With GFN1-xTB (tight binding), we obtain for orthorhombic ordered Sn₀.₁₂₅Ge₀.₈₇₅ (space group Imm2) a DOS near E_F (about ±0.4 eV) of 0.103 states/eV per atom.